[r2SCAN+SOC] Hf2PtGa2 [C2/m], (001) surface, 8.6 Å film (remark: doubtful: it includes the strain energy of another functional's geometry): γ_surf = 1.87 J m-2
[DFT-r2SCAN] TaPtSi [Pnma]: ΔH_f = -0.75 eV atom⁻¹
[DFT (LDA)] molybdenum(III) bromide [Pmmn], I_Br center (site 1 of 4), 1/24 substitution: net magnetic moment of the simulation cell (spin only) = 0.000 Bohr magnetons, max. atomic spin moment m_s = 1.691 Bohr magnetons
[DFT-HSE06] MgAg2GeS4(100) surface [I-4], 14.1 Å thick film: calculated minimum vertical band gap = 2.413 eV